Simulation summary

compound, symmetry, functional, result
Ca₄RuIr₂ intermetallic, "C2/m, #12", r²SCAN, mean atoms-in-molecules (AIM) basin volume for Ca 14.9 Å^3; mean atoms-in-molecules (AIM) basin volume for Ru 31.7 Å^3; mean atoms-in-molecules (AIM) basin volume for Ir 34.5 Å^3
KHg intermetallic, "P-1, #2", r²SCAN, mean atoms-in-molecules (AIM) basin volume for K 26.3 Å^3; mean atoms-in-molecules (AIM) basin volume for Hg 48.5 Å^3
Ta₄Nb₅Au intermetallic, "P4/mmm, #123", r²SCAN, incompressibility 190 GPa
Cs2NaGeSb2, Ibam, r²SCAN+rVV10, CIE 1976 lightness 64; CIELAB a* -1; CIELAB b* -2; C* value in CIELAB color space 3
RbAcSiS4, P21/m, r²SCAN+rVV10, DOS effective mass m_d* of the conduction band 1.7 m_e; N_c at 300 K 5.5e+19 cm⁻³; energy of the next conduction band above the lowest one 0.54 eV; effective mass (holes) 0.95 m_e; DOS effective mass m*_DOS (holes) 5.1 m_e; N_v at 300 K 2.9e+20 cm⁻³
BaAu2Ge, I-4m2, r²SCAN, absorptive part of the interband relative permittivity at 3 eV 14; absorptive part of the interband relative permittivity at 5 eV 4.5
cobalt metal, "P6/mmm, #191", r²SCAN, absorptive part of the interband relative permittivity at 0.5 eV 27; absorptive part of the interband relative permittivity at 0.75 eV 39; absorptive part of the interband relative permittivity at 1 eV 37; absorptive part of the interband relative permittivity at 1.25 eV 39; absorptive part of the interband relative permittivity at 1.5 eV 45; absorptive part of the interband relative permittivity at 2 eV 28
SrBaSiO₄, "P2₁2₁2₁, #19", r²SCAN, 5p-projected electron count per Ba site in the occupied bands 5.9; occupied Ba 5p band center relative to the valence band maximum -10.55 eV; 3p-projected electron count per Si site in the occupied bands 0.9; occupied Si 3p band center relative to the valence band maximum -3.34 eV; 2p-projected electron count per O site in the occupied bands 5.3; occupied O 2p band center relative to the valence band maximum -1.80 eV
C₁₉H₁₄FN₃O₃, "P-1, #2", r²SCAN+rVV10, electron effective mass m* 6.80 m_e
La₆GeSe₄, "Cmcm, #63", r²SCAN+rVV10, germanium electric field gradient (V_zz) -7.19 ×10²¹ V/m²; asymmetry parameter of the electric field gradient at Ge 0.73; Ge NQCC (absolute value) 34.1 MHz; maximum germanium nuclear quadrupole resonance (NQR) frequency 5.43 MHz
rubidium sodium neptunium chloride RbNaNpCl₆, "P-31c, #163", r²SCAN+U, Np local moment 2.88 Bohr magnetons
ytterbium copper silicide YbCu₂Si₂, "I4/mmm, #139", r²SCAN, copper electric field gradient (V_zz) -0.87 ×10²¹ V/m²; asymmetry parameter of the electric field gradient at Cu 0.00; Cu NQCC (absolute value) 4.61 MHz; maximum copper nuclear quadrupole resonance (NQR) frequency 2.30 MHz; silicon electric field gradient (V_zz) 1.00 ×10²¹ V/m²; asymmetry parameter of the electric field gradient at Si 0.00
MnNi₂SbO₆, "P1, #1", r²SCAN+U, electron effective mass m* 4.00 m_e
strontium copper arsenide Sr₃Cu₄As₄, "P-3m1, #164", r²SCAN, "ε_1 at 633 nm 12; optical dielectric constant (imaginary part, 633 nm) 8.4"
LiGaTeS, Cc, r²SCAN shifted to the HSE06 gap, refractive index in the long-wavelength limit 2.43; electronic dielectric constant 5.89; real part of the complex refractive index at 589 nm 2.61; optical birefringence (λ → ∞) 0.072; birefringence Δn at 589 nm 0.103; Abbe number (ν_d) 9.5
CrNi₆Al intermetallic, "P4/mmm, #123", r²SCAN, incompressibility 199 GPa